zinc-blende aluminum phosphide (-3% (110) biaxial strain, out-of-plane dimension fixed) was studied in GFN1-xTB (tight binding), where its lowest zone-centre optic mode frequency (negative when imaginary) equals 404.9 cm⁻¹.
Within DFT (PBE), Ga3AlN4 (P3m1, no. 156) (-2.25% [0001] uniaxial strain, lateral dimensions fixed) is found to have a lowest zone-centre optic mode frequency (negative when imaginary) of 109.2 cm⁻¹, a mean high-frequency relative permittivity of 5.432, a directionally averaged long-wavelength refractive index of 2.331 and an optical anisotropy Δn (ne − no) of 0.015.
Within DFT-LDA, Rb2PdTe2 (Immm, no. 71) (+3% (001) biaxial strain, out-of-plane dimension fixed) is found to have a lowest zone-centre optic mode frequency (negative when imaginary) of 42.41 cm⁻¹.
Within MACE-MPA-0 (machine-learned potential), CuZn5O6 (P31m, no. 157) is found to have a lowest zone-centre optic mode frequency (negative when imaginary) of 80.76 cm⁻¹.
Within DFT (PBE), Si2CO6 (C222, no. 21) is found to have a lowest zone-centre optic mode frequency (negative when imaginary) of -145.3 cm⁻¹.
AuB3O6 (C2, no. 5) (same cell size and shape as LaB3O6) was studied in MACE-MPA-0 (machine-learned potential), where its lowest zone-centre optic mode frequency (negative when imaginary) equals 66.90 cm⁻¹.
YTaPt2 (Amm2, no. 38) was studied in SevenNet-0 (machine-learned potential), where its lowest zone-centre optic mode frequency (negative when imaginary) equals 56.44 cm⁻¹.
A sheet of Al2SeS (+1% biaxial strain in its plane) was studied in DFT-LDA, where its lowest zone-centre optic mode frequency (negative when imaginary) equals 72.98 cm⁻¹.
MgCu2S2Se (P3m1, no. 156) was studied in SevenNet-0 (machine-learned potential), where its lowest zone-centre optic mode frequency (negative when imaginary) equals 41.28 cm⁻¹.
TaNbRu2 (P4/mmm, no. 123) was studied in PET-MAD-S 1.6 (machine-learned potential) (remark: doubtful: it relaxed to a cell whose proportions differ from the given one's by over 8%), where its lowest zone-centre optic mode frequency (negative when imaginary) equals 100.5 cm⁻¹.
TaRuO4 (Pmn2_1, no. 31) was studied in SevenNet-0 (machine-learned potential), where its lowest zone-centre optic mode frequency (negative when imaginary) equals 56.51 cm⁻¹.
Within DFT-LDA, a two-dimensional crystal of IrO2 (iridium oxide) (in-plane strain: +2%, biaxial) is found to have a lowest zone-centre optic mode frequency (negative when imaginary) of 403.2 cm⁻¹.